Simulation summary

(110) Ta5W4Ru surface in P4/mmm, No. 123, 9.0 Å film by r2SCAN+SOC (remark: doubtful: it includes the strain energy of another functional's geometry) => surface formation energy 3.1 J m⁻²
(100) CeTeCl surface in P4/nmm, No. 129, 4.4 Å film by PBEsol => surface formation energy 0.3 J m⁻²
(001) MgSi2O5 surface in Cmcm, No. 63, 19.2 Å film by SevenNet-l3i5+D3(BJ) (machine-learned potential) => surface formation energy 1.1 J m⁻²
(111) Sc2CrH6 surface in Fm-3m, No. 225, 3.7 Å film by LDA (remark: doubtful: it includes the strain energy of another functional's geometry) => surface formation energy 1.2 J m⁻²
CoNi2 in C2/c, (110) surface, 10.6 Å film by PBEsol => surface formation energy 2.9 J m⁻²
(110) Ti2Pd2GaBi surface in I-42d, No. 122, 8.6 Å film by optB86b-vdW (remark: doubtful: it includes the strain energy of another functional's geometry) => surface formation energy 1.6 J m⁻²
Li3CuCl4 in R3m, (11-20) surface, 9.5 Å film by PBEsol+U (remark: doubtful: it includes the strain energy of another functional's geometry) => surface formation energy 0.2 J m⁻²
(100) Ru2CoNiAl4 surface in I4/mmm, No. 139, 10.4 Å film by PBEsol => surface formation energy 2.3 J m⁻²
(110) MoMnFeAl surface in F-43m, No. 216, 6.1 Å film by rMS-RPBEl (remark: doubtful: it includes the strain energy of another functional's geometry) => surface formation energy 2.6 J m⁻²
(11-20) PtSbSe surface in P3m1, No. 156, 11.7 Å film by PET-OMat-S (machine-learned potential) => surface formation energy 0.7 J m⁻²
(11-20) CsCrSe2 surface in R-3m, No. 166, 3.9 Å film by PBEsol => surface formation energy 0.2 J m⁻²
Ta5Pt in Cmmm, (100) surface, 10.0 Å film by EAM (force field) => surface formation energy 2.3 J m⁻²